Simulation summary

bare Cu(111), surface Cu atom (bonded to 9 Cu, and to 2 F of the adsorbate; 0.1 Å above the adsorbate-free surface's top heavy atom) beside reacted F2 (split into 2 × F (on Cu)), coverage 1.14 per nm² / PBEsol ΔSCF on r²SCAN+rVV10 geometries (remark: its lab check passed, but had no case like this; other products may be lower) / Fermi-referenced Cu 2p3/2 XPS binding energy calibrated to a single measured peak 932.17 eV / Cu 2p3/2 BE shift from the substrate signal -0.64 eV